Crystal	System	Functional	Number of surviving interstitials, off-site atoms and antisites	Number of same-species replacements	Final displacement of the primary knock-on atom [angstrom]
WS2	W recoil, 2H, struck atom bonded to 6 S, 150-atom supercell, T = 0 K, r2SCAN+rVV10 lattice, kick direction near 3° off [10-10], 65° from pointing at a bonded neighbour, straight-line path 1.4 Å from the W atom 2.8 Å in front, one run after a 35.7 eV kick	r²SCAN molecular dynamics	2	1	3.4